DFT results

## O3 Sr1 Tc1 (space group C2/m, no. 12)
PBEsol+DMFT results
maximum long-time d-shell magnetic moment in the paramagnetic phase: 0.000 μB
max. instantaneous d moment: 1.685 μB